Calculated properties

ωB97X-D3(BJ) gives the gas-phase protolysis transition state [In(CH₃)₃···HN(CH₃)₂]‡ leading to In(N(CH₃)₂)(CH₃)₂ + CH₄ (reaction path with spin multiplicity 1) a r(In–C) for the bond being broken of 2.48 Å, a breaking-bond In-C MBO of 0.48, a r(H–N) for the bond being broken of 1.34 Å, a breaking-bond H-N MBO of 0.36, a distance between the In and N atoms of the bond being made of 2.19 Å and a Mayer bond order of the incipient In···N bond of 0.45.